Computed values

We ran PBEsol on rescaled r²SCAN geometries on O migration by the interstitial mechanism in W (space group Pm-3n) (remark: the same calculation in r2SCAN missed its lab check on diffusivities) and found that its classical energy barrier to three-dimensional migration (no ZPE) is 1.24 eV and its Em for 3D diffusion (incl. r2SCAN ZPE) is 1.21 eV.

When interstitial N (N_i) diffusion in Al1 Ir1 (space group Pm-3m) is calculated with PBEsol on rescaled r²SCAN geometries (remark: not checked against measurements; the real crystal is probably full of vacancies, unlike this ideal one), the classical energy barrier to three-dimensional migration (no ZPE) is 0.57 eV and the Em for 3D diffusion (incl. r2SCAN ZPE) is 0.56 eV.

We ran r2SCAN meta-GGA on interstitial O (O_i) diffusion in TaN (tantalum mononitride) (space group P-6m2) (remark: not checked against measurements; a lower path may have been missed) and found that its classical energy barrier to three-dimensional migration (no ZPE) is 5.04 eV and its zero-point-corrected energy barrier to three-dimensional migration is 4.98 eV.

We ran PBEsol on rescaled r²SCAN geometries on interstitial He (He_i) diffusion in Ir (iridium) (space group Fm-3m) (remark: not checked against measurements) and found that its classical energy barrier to three-dimensional migration (no ZPE) is 0.20 eV and its Em for 3D diffusion (incl. r2SCAN ZPE) is 0.19 eV.

When interstitial C (C_i) diffusion in TiAl3 (titanium trialuminide) (space group I4/mmm) is calculated with r2SCAN meta-GGA (remark: not checked against measurements), the classical energy barrier to three-dimensional migration (no ZPE) is 2.31 eV and the zero-point-corrected energy barrier to three-dimensional migration is 2.28 eV.

When interstitial S (S_i) diffusion in NiAl (nickel monoaluminide) (space group Pm-3m) is calculated with PBEsol on rescaled r²SCAN geometries (remark: not checked against measurements; the small cell strains the saddle, raising its energy), the classical energy barrier to three-dimensional migration (no ZPE) is 0.43 eV and the Em for 3D diffusion (incl. r2SCAN ZPE) is 0.42 eV.

We ran r2SCAN meta-GGA on B migration by the interstitial mechanism in CuAl2 (space group I4/mcm) (remark: not checked against measurements) and found that its classical energy barrier to three-dimensional migration (no ZPE) is 1.76 eV and its zero-point-corrected energy barrier to three-dimensional migration is 1.74 eV.

When H migration by the interstitial mechanism in Ni2Si (space group Pnma) is calculated with r2SCAN meta-GGA (remark: not checked against measurements; reaching this path from the most stable site may cost more), the classical energy barrier to three-dimensional migration (no ZPE) is 0.49 eV and the zero-point-corrected energy barrier to three-dimensional migration is 0.53 eV.

We ran PBEsol on rescaled r²SCAN geometries on interstitial H (H_i) diffusion in IrO2 (iridium dioxide) (space group P42/mnm) (remark: not checked against measurements) and found that its classical energy barrier to three-dimensional migration (no ZPE) is 1.74 eV and its Em for 3D diffusion (incl. r2SCAN ZPE) is 1.67 eV.

When interstitial F (F_i) diffusion in Al1 N2 Ti1 (space group I41/amd) (in its equilibrium configuration F kicks out a host N atom and occupies its site) is calculated with PBEsol on rescaled r²SCAN geometries (remark: not checked against measurements; reaching this path from the most stable site may cost more), the classical energy barrier to three-dimensional migration (no ZPE) is 1.30 eV and the Em for 3D diffusion (incl. r2SCAN ZPE) is 1.32 eV.

We ran r²SCAN+rVV10 on rescaled r²SCAN geometries on F migration by the interstitial mechanism in NbAl3 (space group I4/mmm) (remark: not checked against measurements; a lower path may have been missed; the barrier differs much at the rougher settings that chose the path) and found that its classical energy barrier to three-dimensional migration (no ZPE) is 1.20 eV and its Em for 3D diffusion (incl. r2SCAN ZPE) is 1.19 eV.

When interstitial H (H_i) diffusion in Zr (zirconium) (space group P63/mmc) is calculated with RPBE on rescaled r²SCAN geometries (remark: the same calculation in r2SCAN missed its lab check on activation energies), the classical energy barrier to three-dimensional migration (no ZPE) is 0.42 eV and the Em for 3D diffusion (incl. r2SCAN ZPE) is 0.38 eV.

We ran r2SCAN meta-GGA on interstitial B (B_i) diffusion in WSi2 (tungsten disilicide) (space group I4/mmm) (remark: not checked against measurements) and found that its classical energy barrier to three-dimensional migration (no ZPE) is 2.42 eV and its zero-point-corrected energy barrier to three-dimensional migration is 2.40 eV.

We ran r2SCAN meta-GGA on H migration by the interstitial mechanism in V (space group Im-3m) (remark: this method missed its lab check on activation energies; run without spin, though r2SCAN would give the crystal moments) and found that its classical energy barrier to three-dimensional migration (no ZPE) is 0.10 eV and its zero-point-corrected energy barrier to three-dimensional migration is 0.05 eV.

When interstitial B (B_i) diffusion in Mo (molybdenum) (space group Im-3m) is calculated with PBEsol on rescaled r²SCAN geometries (remark: the same calculation in r2SCAN missed its lab check on diffusivities), the classical energy barrier to three-dimensional migration (no ZPE) is 1.24 eV and the Em for 3D diffusion (incl. r2SCAN ZPE) is 1.20 eV.

When F migration by the interstitial mechanism in Cu (space group Fm-3m) is calculated with r2SCAN meta-GGA (remark: not checked against measurements), the classical energy barrier to three-dimensional migration (no ZPE) is 0.21 eV and the zero-point-corrected energy barrier to three-dimensional migration is 0.21 eV.